Calculated properties

crystal & space group & case & method & result \\
\hline
MoFe14Ga & Cmmm & - & r2SCAN meta-GGA & electrons per atom (filled shells, Mo 4d) 5.4; band centre from the Fermi level (filled shells, Mo 4d) -3.19 eV; electrons per atom (filled shells, Fe 3d) 6.8; band centre from the Fermi level (filled shells, Fe 3d) -2.45 eV; electrons per atom (filled shells, Ga 4s) 1.2; band centre from the Fermi level (filled shells, Ga 4s) -7.89 eV \\
PtHg4Cl2 & I4/mmm & - & r²SCAN+rVV10 & nearest neighbours (Hg–Cl) 2.46 Å; nearest neighbours (Pt–Hg) 2.57 Å \\
VPt8Ga2 & C2/m & - & r2SCAN meta-GGA & electrons per atom (filled shells, Ga 4p) 2.3; band centre from the Fermi level (filled shells, Ga 4p) -4.84 eV \\
Sr$_2$EuV$_2$O$_8$ & R$\bar{3}$m & - & r2SCAN meta-GGA & electrons per atom (filled shells, O 2p) 4.9; band centre from the valence band top (filled shells, O 2p) -5.51 eV \\
gadolinium iodate & P2$_1$/c & - & r2SCAN meta-GGA & elastic constant (C11) 71.3 GPa; elastic constant (C12) 28.3 GPa; elastic constant (C13) 17.5 GPa; elastic constant (C22) 53.9 GPa; elastic constant (C23) 10.9 GPa; elastic constant (C33) 82.5 GPa \\
Sc$_2$TiGaC & P4/mmm & - & r2SCAN meta-GGA & states at the Fermi level 0.45 per eV per atom \\
Sc$_4$Pd$_2$AuZn & R$\bar{3}$m & - & r2SCAN meta-GGA & wavelength (dip in reflectance) 460 nm; reflectance (dip in reflectance) 25 % \\
Rb$_3$Cu$_2$VCl$_9$ & P$\bar{3}$m1 & - & r²SCAN+U+rVV10 & states at the Fermi level 0.16 per eV per atom \\
MnO(SO$_4$) & C2/c & - & r²SCAN+U & hole mass (along c) 0.72 m_e; hole mass (along b) 31 m_e; hole mass (normal to the bc plane) 43 m_e \\
Rb$_4$SiSe$_4$ & P4$_2$/nmc & - & HSE06 hybrid DFT & calculated band gap 3.17 eV \\
Ba$_4$Zn$_6$F$_{19}$ & I23 & - & r2SCAN meta-GGA & calculated band gap 0.00 eV \\
BaSrCa$_2$Pd & P4/mmm & - & r2SCAN meta-GGA & mean Bader basin volume (Ba) 38.0 Å³; mean Bader basin volume (Sr) 57.9 Å³; mean Bader basin volume (Ca) 28.2 Å³; mean Bader basin volume (Pd) 59.7 Å³ \\
La$_2$CoPdN & P4/mmm & - & r2SCAN meta-GGA & volume 19.8 Å³ per atom \\
IrPtZnGa & Pmmm & 193Ir nuclear gamma resonance (NGR) spectrum & r2SCAN meta-GGA & isomer shift against Ir metal (Ir) -1.36 mm/s \\
KV(HPO$_3$)$_2$ & Cmc2$_1$ & - & r²SCAN+U & field gradient Vzz (K) 0.24 ×10²¹ V/m²; field gradient's asymmetry (K) 0.60; quadrupole coupling size (K) 0.344 MHz; highest NQR line (K) 0.182 MHz; field gradient Vzz (V) 7.00 ×10²¹ V/m²; field gradient's asymmetry (V) 0.96 \\
Ag$_2$Ta$_3$TeS$_6$ & Amm2 & - & r2SCAN meta-GGA & volume 19.6 Å³ per atom \\
YCu2Sb2 & Cmcm & - & r2SCAN meta-GGA & nearest neighbours (Cu–Cu) 2.49 Å; nearest neighbours (Cu–Sb) 2.63 Å; nearest neighbours (Sb–Sb) 3.03 Å; nearest neighbours (Y–Sb) 3.18 Å \\
RbKReBr$_6$ & P$\bar{3}$1c & - & r²SCAN+rVV10 & volume 35.2 Å³ per atom \\
ErRhGa & Pnma & - & r2SCAN meta-GGA & nearest neighbours (Rh–Ga) 2.58 Å; nearest neighbours (Er–Rh) 2.81 Å \\
CuScSnSeS2 & Cmcm & - & r²SCAN shifted to the HSE06 gap & refractive index at 589 nm (along a) 3.95; refractive index at 589 nm (along b) 3.88; refractive index at 589 nm (along c) 3.80 \\
SrSnF$_6$ & R$\bar{3}$m & - & HSE06 hybrid DFT & calculated least direct gap 7.27 eV; calculated band gap with spin-orbit coupling 7.28 eV; calculated least direct gap with spin-orbit coupling 7.28 eV \\
La$_2$Pd$_4$GaSn$_3$ & P$\bar{4}$m2 & - & r2SCAN meta-GGA & permittivity at 633 nm (ε1) -5.9; permittivity at 633 nm (ε2) 13 \\
TlTeF$_5$ & Pnma & - & r²SCAN+rVV10 & electron mass within layers 0.87 m_e; electron density of states mass 2.3 m_e; effective density of conduction states at 300 K 8.6e+19 per cm³; distance to the next conduction band 0.00 eV; hole mass 2.8 m_e; hole mass within layers 2.5 m_e \\
C$_{32}$H$_{32}$N$_6$O$_2$ & P$\bar{1}$ & - & r²SCAN+rVV10 shifted to the HSE06 gap & onset of direct absorption at 1 per μm 3.56 eV; calculated onset above band gap 0.02 eV; onset of direct absorption at 10 per μm 4.31 eV; direct absorption at 589 nm 0.00 per μm; efficiency of an ideal solar cell 0.5 μm thick by direct absorption 0.9 % \\